DFT results

Compound  Case  Theory  Remark  Electronic reaction energy [eV]  Reaction free energy with each gas at 1 bar (200 °C) [eV]  Reaction free energy with each gas at 1 bar (300 °C) [eV]  Reaction free energy with each gas at 1 bar (400 °C) [eV]
the reaction Ru(acac)3(g) + 57/4 O2(g) → Ru(s) + 9 CO2(g) + 6 CO(g) + 21/2 H2O(g)  acac: acetylacetonate  optB88-vdW//rev-vdW-DF2  this method missed its lab check, putting depositions too far uphill  -51.75  -59.18  -60.67  -62.16
reaction 1/2 [RhCl(PF3)2]2(g) + 1/10 Si2H6(g) → Rh(s) + 2 PF3(g) + 1/5 SiCl2(g) + 3/5 HCl(g)  -  optB88-vdW//rev-vdW-DF2  this method missed its lab check, putting depositions too far uphill  1.07  -0.74  -1.09  -1.42
reaction MoH2Cp2(g) + 4 CH3CH2OH(g) → Mo(s) + 4 CH3CHO(g) + 5 C2H4(g)  -  rev-vdW-DF2  this method missed its lab check, putting depositions too far uphill  3.51  -0.33  -1.05  -1.75
reaction AlH3(N(CH3)3)(g) + IrF6(g) → Ir(s) + AlF3(g) + N(CH3)3(g) + 3 HF(g)  -  rev-vdW-DF2  this method missed its lab check, putting depositions too far uphill  -9.69  -11.64  -12.07  -12.49